First-principles data

Task: estimate the revTPSS result for Zr2O (P-3m1, #164).
Answer: mean density of states in a window of roughly ±0.2 eV centred on EF 0.329 states/eV per atom and average Fermi velocity 4.919 10⁵ m/s

Task: estimate the WC result for Sc2ZrGaC (P4/mmm, #123).
Answer: mean density of states in a window of roughly ±0.2 eV centred on EF 0.404 states/eV per atom

Task: estimate the PBEsol result for Sc3Ru2Zn (P4/mmm, #123).
Answer: mean density of states in a window of roughly ±0.2 eV centred on EF 0.630 states/eV per atom, Hill-averaged shear modulus GH 50.55 GPa, VRH-averaged elastic modulus E 132.8 GPa, C11 206.2 GPa, C12 90.67 GPa and C13 83.88 GPa

Q: What does optB88-vdW give for CdSnS2 (P4/mmm, #123) (in the CdPbS2 lattice)?
A: The mean density of states in a window of roughly ±0.2 eV centred on EF is 0.179 states/eV per atom and the average Fermi velocity is 6.406 10⁵ m/s.

Task: estimate the GW (G0W0 from PBEsol) result for 1T-TaS2 (P-3m1) (+2.4% biaxial strain in the (0001) plane).
Answer: mean density of states in a window of roughly ±0.2 eV centred on EF 0.567 states/eV per atom and average Fermi velocity 4.945 10⁵ m/s

Q: What does rSCAN give for SnGe7 (Pmm2)?
A: The mean density of states in a window of roughly ±0.2 eV centred on EF is 0.017 states/eV per atom.

Task: estimate the PBEsol result for CaMgAg (I4mm, #107) (remark: doubtful).
Answer: mean density of states in a window of roughly ±0.2 eV centred on EF 0.532 states/eV per atom

Q: What does mBEEF give for half-Heusler MgCuSb (F-43m, #216) (in the MgRhSb lattice)?
A: The mean density of states in a window of roughly ±0.2 eV centred on EF is 0.129 states/eV per atom.

Q: What does PBEsol give for CdSn2As2 (R-3m, #166)?
A: The mean density of states in a window of roughly ±0.2 eV centred on EF is 0.283 states/eV per atom, the Hill-averaged shear modulus GH is 25.85 GPa, the VRH-averaged elastic modulus E is 67.52 GPa, the C11 is 102.2 GPa, the C12 is 40.11 GPa and the C13 is 39.72 GPa.

Q: What does HSEsol+SOC give for HfGe2 (Cmcm)?
A: The mean density of states in a window of roughly ±0.2 eV centred on EF is 0.272 states/eV per atom.

Q: What does PBEsol give for ZrTaRu2 (P4/mmm, #123)?
A: The mean density of states in a window of roughly ±0.2 eV centred on EF is 0.823 states/eV per atom.

Task: estimate the WC result for Heusler Co2MnGa ((111) plane strained biaxially by -1%).
Answer: mean density of states in a window of roughly ±0.2 eV centred on EF 0.558 states/eV per atom, average Fermi velocity 1.906 10⁵ m/s, DOS spin polarization near EF 76.04 % and maximum spin magnetic moment on a single atom 2.597 Bohr magnetons
Measurements on unstrained Co2MnGa (L21, Fm-3m) find an ordered moment of 3 μB (for Mn).

Q: What does MS2 give for Ti2TaAl3 (Cmmm, #65)?
A: The mean density of states in a window of roughly ±0.2 eV centred on EF is 0.635 states/eV per atom.

Task: estimate the r²SCAN result for TiPdCu2 (Pmmn, #59).
Answer: mean density of states in a window of roughly ±0.2 eV centred on EF 0.587 states/eV per atom

Q: What does LDA give for TiNbSi2 (Pmc2_1, #26)?
A: The mean density of states in a window of roughly ±0.2 eV centred on EF is 0.570 states/eV per atom.

Q: What does AM05 give for Sn2Ge4SiC (Fmm2, #42)?
A: The mean density of states in a window of roughly ±0.2 eV centred on EF is 0.049 states/eV per atom.